{"compound": "amorphous SiO2 with 4.1 OH per nm²", "system": "band of the rock of CH3 bonded to N (the 3rd highest in wavenumber of 4 such; 2 modes per cell) at the reacting site after the step O-H* + SiMe2(NMe2)2 → O-SiMe(NMe2)2* + CH4, 1.5 nm² cell", "method": "r2SCAN+rVV10", "remark": "not checked against measurements; one small patch, and a learned potential made the glass; the product may have lower forms", "IR intensity per cell from the dynamic dipole normal to the surface [km/mol]": 61}